First-principles data

amorphous SiO2 with 4.1 OH per nm², reaction O-H* + SiPh(OMe)3 → O-Si(OMe)3* + C6H6 (first ligand exchange), 1.45 nm² cell / r2SCAN+rVV10 (remark: not checked against measurements; one patch of a glass that a learned potential made) / adsorption energy before reaction (negative if bound): -1.46 eV / reaction energy (from the separated reactants to the separated products): -2.02 eV / reaction energy (from the separated reactants to the separated products, at the best site found): -2.08 eV / reaction energy (from the separated reactants to the adsorbed products, before desorption): -2.24 eV / desorption energy of the gaseous product: 0.22 eV
clean Si(001)-2×1, calculated in a cell of four dimers, reaction PH3(g) → PH2* + H* (dissociative adsorption) at the two atoms of one dimer (bare Si and bare Si), 1.18 nm² cell / rev-vdW-DF2//r2SCAN+rVV10 (remark: not checked against measurements) / adsorption energy before reaction (negative if bound): -1.13 eV / reaction energy (from the separated reactants to the product): -2.15 eV
2×1 reconstruction of the clean Si(001) surface, reaction SiH3CH3(g) → SiH2CH3* + H* (dissociative adsorption) at the two atoms of one dimer (bare Ge and bare Ge), 2.36 nm² simulation cell / RPBE//r2SCAN+rVV10 (remark: not checked against measurements) / adsorption energy before reaction (negative if bound): -0.01 eV / reaction energy (from the separated reactants to the product): -0.92 eV
clean Ge(001)-2×1, reaction SnH4(g) → SnH3* + H* (dissociative adsorption) at neighbouring atoms of two dimers in one row (bare Ge and bare Ge), 2.56 nm² cell / HSE06-D3(BJ)//r2SCAN+rVV10 (remark: not checked against measurements) / adsorption energy before reaction (negative if bound): -0.62 eV / reaction energy (from the separated reactants to the product): -1.75 eV